monoclinic LuIn3O6 (C2), without spin polarization by r²SCAN → calculated E_gap 2.0 eV
CoNi2Zn2P2S2 (R3m) by r2SCAN+rVV10 (remark: the magnetic order is undecided) → net magnetic moment μ 0.1 μB/atom
cubic TiW2Fe (Fm-3m) by r²SCAN → D_calc 13.39 g/cc, decomposition energy (negative if stable) 386 meV atom⁻¹, cohesive energy 6.07 eV per atom, DOS at the Fermi level 0.90 per eV per atom
tetragonal ThBC (P4122) by r²SCAN → ΔEf -0.6 eV per atom
monoclinic AlWO5 (P21) by r2SCAN+rVV10 → volume per atom 11 Å³/atom
hexagonal ThTe2 (P-62m) by r2SCAN+rVV10 → D_calc 8.59 g/cc, decomposition energy (negative if stable) -43 meV atom⁻¹, cohesive energy 5.17 eV per atom, DOS at the Fermi level 0.05 per eV per atom
rhombohedral Fe3(PO4)(OH)6·3H2O (R3m) by r2SCAN+U+rVV10 → D_calc 2.77 g/cc, decomposition energy (negative if stable) 31 meV atom⁻¹
Mn3Ir7Al6 (P4mm) by r²SCAN → modulus of rigidity 111 GPa, elastic modulus (E) 283 GPa
tetragonal Be4ZrN4 (I4/m) by r²SCAN → volume per atom 8 Å³/atom
ScOsO4 (P21/c) by HSE06 → calculated E_gap 2.0 eV
cubic LaPdSb (F-43m) by r²SCAN → ΔEf -1.2 eV per atom
Rh2ZrS5 (P3) by r2SCAN+rVV10 → volume per atom 19 Å³/atom